{"formula": "Na2CePuSe4", "sg": "P2/m", "xc": "r²SCAN+rVV10", "ΔHf [eV per atom]": -1.86}
{"formula": "Ag5AuZn6", "sg": "Immm", "xc": "DFT (r2SCAN)", "ΔHf [eV per atom]": -0.07}
{"formula": "Tl3Dy3PaS8", "sg": "R-3m", "xc": "r²SCAN+rVV10", "ΔHf [eV per atom]": -1.75}
{"formula": "Au2GaSb", "sg": "R3m", "xc": "DFT (r2SCAN)", "ΔHf [eV per atom]": -0.07}
{"formula": "CeCr6S8", "sg": "R-3", "xc": "DFT (r2SCAN)", "ΔHf [eV per atom]": -1.14}
{"formula": "Fe3NiAl4", "sg": "P4/mmm", "xc": "DFT (r2SCAN)", "ΔHf [eV per atom]": -0.34}
{"formula": "NbMo3Mn8", "sg": "P3m1", "xc": "DFT (r2SCAN)", "ΔHf [eV per atom]": 0.06}
{"formula": "Ba20Ta8O39", "sg": "C2", "xc": "DFT (r2SCAN)", "ΔHf [eV per atom]": -3.14}